Computed values

crystal  space group  system  functional  remark  result
hydroxylated α-cristobalite SiO2(101) surface with a single-silanol density of 4.9 OH/nm²  -  etch step (*O)SiF3 + H2O(g) → *OH + SiF3(OH)(g) (H2O breaking the last Si-O back bond; once the site has reacted with 2 HF), A = 1.63 nm² per surface cell  ωB97M-V//r²SCAN+rVV10 with a CCSD(T) cluster correction  r2SCAN+rVV10 missed its lab check on barriers  energy barrier from the adsorbed state 1.51 eV; apparent activation barrier relative to the separated reactants 0.90 eV; E_a,rev (from the adsorbed products) 1.12 eV
an adatom of Pt on free-standing monolayer arsenene (buckled honeycomb)  -  -  r²SCAN+rVV10 with spin–orbit coupling  depends on the cell's size; the same atoms are lower as another defect; such values missed their lab check  trap level E_t − E_v (0/+1) -0.29 eV; donor ionization energy (0/+1) 2.09 eV; (+1/0) transition level referenced to vacuum -5.84 eV
Ru(CH2CHCHCH2)(CO)3(g) + 4/3 HCHO(g) = Ru(s) + 2 C2H2(g) + 13/3 CO(g) + 7/3 H2(g)  -  -  ωB97M(2) with measured sublimation enthalpies  the same calculation in ωB97M-V missed its lab check  enthalpy change of the reaction at 298 K 5.92 eV
bare (100)-oriented Si surface reconstructed into a p(2×2) pattern of tilted dimers  -  Si2H6 adsorbed, slab cell with a surface area of 1.18 nm²  transition-state theory on optB88-vdW//r²SCAN+rVV10  not checked against measurements  Arrhenius E_a for molecular desorption at 250 °C 0.59 eV; log10 k_des (k_des in s⁻¹) for desorption of the intact molecule at 150 °C 8.8; log10 k_des (k_des in s⁻¹) for desorption of the intact molecule at 250 °C 10.1; log10 k_des (k_des in s⁻¹) for desorption of the intact molecule at 350 °C 11.0; log10 k_des (k_des in s⁻¹) for desorption of the intact molecule at 450 °C 11.6
Mo(CO)6 adsorbed on Si-terminated tetragonal MoSi2(112) precovered with 2.4 Cl per nm²  -  1.65 nm² cell  rev-vdW-DF2  -  r(Mo–C) within the adsorbate 2.06 angstrom; r(C–O) within the adsorbate 1.15 angstrom
gas-phase fragmentation [TiHF3]⁺ (rearranged structure) → [TiHF2]⁺ + F  -  -  ωB97M-V//ωB97X-D3(BJ)  not checked against measurements  ΔE_diss(0 K) 5.50 eV
reduced-density amorphous InGaZnO4 (ρ = 5.24 g cm⁻³)  -  Ga atom (bonded to 4 O at 1.82 to 1.92 Å), sample 7, generated by quenching, no defect introduced  DFT-r2SCAN  such values missed their lab check; a learned potential made the glass  gallium-71 quadrupolar coupling C_Q 14.7 MHz; quadrupolar asymmetry parameter η_Q 0.72
wurtzite gallium nitride  P6_3mc  N-on-Ga antisite, charge +3, spin 1/2, about Cs symmetry, nucleus: N with 3 Ga at 1.92 to 1.95 Å, with the most spin  DFT-HSE06  -  ¹⁴N isotropic hyperfine coupling constant 31.9 MHz; axial part b of the ¹⁴N hyperfine interaction (A∥ = a_iso + 2b) 39.0 MHz; quadrupolar coupling constant C_Q for nitrogen-14 4.55 MHz; electric field gradient asymmetry parameter 0.03; atomic spin population (Voronoi partitioning) 0.864 electrons; PAW-sphere s spin population of the atom 0.022 electrons
zinc-blende boron phosphide  -  Cr substitutional on B, defect conc. 1E20/cm3, q = +1, 2 unpaired e⁻, excl. free-carrier scattering  PBEsol (partly with r²SCAN force constants) + T-matrix and Boltzmann transport  the same calculation in r2SCAN missed its lab check on dopants that give free carriers; leaves out scattering by the defect's spin or reorientation; from a small supercell, whose images affect the defect strongly  average phonon-defect scattering rate at 1.5 THz due to the mass difference only 0.072 ns⁻¹; average phonon-defect scattering rate at 2 THz due to the mass difference only 0.25 ns⁻¹; average phonon-defect scattering rate at 3 THz due to the mass difference only 1.7 ns⁻¹; average phonon-defect scattering rate at 4 THz due to the mass difference only 8.3 ns⁻¹; average phonon-defect scattering rate at 6 THz due to the mass difference only 130 ns⁻¹; average phonon-defect scattering rate at 8 THz due to the mass difference only 69 ns⁻¹
gaseous SCl2⁺  -  doublet, cation of: sulfur dichloride  ωB97X-D3(BJ)  -  zero-point vibrational energy 0.094 eV
c-indium(III) oxide  -  pair made of a vacant O site and a Mg substitutional on In, charge +2, spin 1/2, on the In site with 6 O at a mean 2.19 Å, about C1 symmetry, nucleus: In with 5 O at 2.10 to 2.21 Å, 2.61 Å from the atom with the most spin  r²SCAN on HSE06 geometries  the isotropic part lacks core polarization  isotropic hyperfine coupling constant a_iso for ¹¹⁵In -146 MHz; ¹¹⁵In dipolar hyperfine coupling T (A∥ = A_iso + 2T) 0.95 MHz
reactant complex of the gas-phase reaction Ru(tmm)(CO)2 + Si(CH3)(OSiH3)3 → Ru(Si(OSiH3)3)(CH3)(tmm)(CO)2  -  singlet; second reactant: a molecular model of a methyl; surface modeled: a low-k organosilicate; tmm: trimethylenemethane  ωB97X-D3(BJ)  -  entropy minus the summed entropies of the isolated reactants, all at 1 bar and 298 K -204.5 J/(mol K); length of the additional Ru-Si bond between the two reactants 2.43 angstrom; Ru–Si Mayer BO (additional inter-reactant bond) 0.62; length of the additional Ru-H bond between the two reactants 1.64 angstrom; Ru–H Mayer BO (additional inter-reactant bond) 0.49; length of the additional C-Si bond between the two reactants 2.85 angstrom
gas-phase reaction Si3H8 → SiH(SiH3) + SiH4  -  -  ωB97M(2)//PBE0-D3(BJ)  -  ΔH_298K for the reaction 223.4 kJ/mol
m-hafnia  -  N interstitial, charge 0, spin 1/2, about C1 symmetry, nucleus: O with 3 Hf at 2.04 to 2.16 Å, 2.5 Å from the atom with the most spin  r²SCAN on HSE06 geometries  in a test radical the isotropic part was over 25% off the all-electron value  ¹⁷O Fermi contact term -17.6 MHz; oxygen-17 anisotropic hyperfine constant b, defined by A∥ = a + 2b -9.93 MHz
H-transfer step from adsorbed CH2CHCH to the Ir(111) surface, CH2CHCH* → CH2CHC* + H*  -  -  rev-vdW-DF2  not checked against measurements  energy change of the surface reaction, each species adsorbed on its own -0.20 eV
non-crystalline In–Ga–Zn oxide with [In]:[Ga]:[Zn] = 1:3:6  -  O atom (bonded to 1 Ga and 3 Zn; 3.54 Å from the defect) at an O vacancy (charge +2; the missing O was bonded to 1 Ga and 3 Zn; nearest metals Ga at 2.1 Å, Zn at 2.4 Å, Zn at 2.4 Å, Zn at 2.6 Å and Zn at 2.9 Å)  DFT-r2SCAN  not checked against measurements; a learned potential made the glass; includes a lasting rearrangement of the glass; without the cell's charged background, about 0.2 eV higher per unit of positive charge; with the core hole its sign may differ  O 1s binding energy shift without final-state effects, relative to the O average in the defect-free film 0.10 eV; ΔE_B(O 1s, initial state) with respect to the same site in the defect-free cell 0.09 eV